Calculated properties

When nickel lead germanide (Ni2PbGe) (Pbcm, No. 57) is calculated with r²SCAN, the atomic volume is 16.0 A^3/atom.

When the (201) surface of Mo6ZnSi (Pm-3) is calculated with r²SCAN, the surface energy σ is 2.92 J/m².